Computed values

Crystal; Space group; Method; Volume [Å3/atom]
In3SbSe2; Amm2; r2SCAN+rVV10; 34.6